Calculated properties

At the r2SCAN+rVV10 level, I4/mmm WSi2(001) on Pcca BiGaO3(100) shows a shortest distance across of 1.62 Å and an interface dipole of 1.11 eV.
At the r2SCAN+rVV10 level, the L12 VRh3(100)/cubic PbTiO3(100) interface shows a shortest distance across of 1.92 Å and an interface dipole of 1.00 eV.
At the r2SCAN+rVV10 level, Pm-3m LuPd(100) on Pca21 ZrO2(100) shows a shortest distance across of 2.09 Å and an interface dipole of -0.07 eV.
According to r2SCAN+rVV10, Pm-3m ScRh3(100) on Fd-3m C(100) has a shortest distance across of 2.02 Å.
At the r2SCAN+rVV10 level, the tetragonal CuAl2(101)/X1-La2SiO5(10-1) interface shows a shortest distance across of 1.83 Å and an interface dipole of 2.16 eV.
According to r2SCAN+rVV10, the hexagonal CdS(0001)A/rhombohedral Al2O3(0001) interface has a shortest distance across of 2.26 Å.
According to r2SCAN+rVV10, the rhombohedral ScBO3(10-14)/SiO2(001) [P41212] interface has a shortest distance across of 1.69 Å.
According to r2SCAN+rVV10, Pmmn Ag3Sn(100) on I-42d MgGeP2(110) has a shortest distance across of 2.51 Å and an interface dipole of -0.15 eV.
According to r2SCAN+rVV10, the AlB2-type ThNi2(0001)/cubic Cs2PbCl6(111) interface has a shortest distance across of 3.02 Å and an interface dipole of -1.90 eV.
At the r2SCAN+rVV10 level, the orthorhombic TiSi(001)/orthorhombic RbO(011) interface shows a shortest distance across of 1.86 Å and an interface dipole of 3.89 eV.
According to r2SCAN+rVV10, the hexagonal Pt2Ge(10-11)/orthorhombic RbO(011) interface has a shortest distance across of 2.10 Å and an interface dipole of 3.23 eV.
At the r2SCAN+rVV10 level, the bcc Ta(110)/orthorhombic MgB7(010) interface shows a shortest distance across of 2.40 Å and an interface dipole of 1.55 eV.